First-principles data

Within r²SCAN+rVV10, the band of the bend of OH bonded to Si (mixed with the motion of the slab's own bonds; the lower in wavenumber of 2 such; one mode per cell) at the reacting site before the step O-H* + Si(nPr)Cl3 → O-Si(nPr)Cl2* + HCl on a-SiO2 with 4.1 surface OH sites per nm² (supercell cross-section 1.5 nm²) (remark: not checked against measurements; one small patch, and a learned potential made the glass; less sure, as it couples to atoms that were held) is found to have an infrared intensity (per cell, field normal to the surface) of 20 km/mol.

rutile TiO2 with 1 Y for Ti and 1 P for Ti in 16 formula units (lowest arrangement found, stress-free, space group P1, the ideal rutile cell's axes a ≤ b, single domain at 0 K and fixed strain) was studied in PBEsol (remark: the same calculation in r2SCAN+rVV10 missed its lab check; the rutile cell can't hold a distortion that may lower it; the cell is polar, so this may be a frozen ferroelectric's response; undoped rutile TiO2 comes out much too soft), where its permittivity between fields of ±1 MV/cm (along c) equals 165, its polarization induced by 1 MV/cm (along c, in the stiffer sense) equals 12.58 μC/cm², its energy density stored at 1 MV/cm (along c, in the stiffer sense) equals 5.35 J/cm³, its polarization induced by 1 MV/cm (along c, in the softer sense) equals 16.54 μC/cm² and its energy density stored at 1 MV/cm (along c, in the softer sense) equals 5.41 J/cm³.

Within r²SCAN+rVV10//rev-vdW-DF2, CHCCO adsorbed on the Rh (100) facet (remark: the same calculation in rev-vdW-DF2 missed its lab check) is found to have a formation energy (against CH4(g), H2O(g) and H2(g)) of 3.73 eV.

Within r²SCAN+rVV10, trisilylamine adsorbed on hydroxylated wurtzite ZnO(0001), with 5.6 bridging OH per nm² (molecularly adsorbed at 0.92 per nm²) (remark: the slab has an unscreened polarization field; at best metastable, as a reacted form is lower in r2SCAN+rVV10; a bond of the surface opens) is found to have a net Bader charge on the adsorbate of 0.36 e and a vacuum level shift on adsorption of 1.40 eV.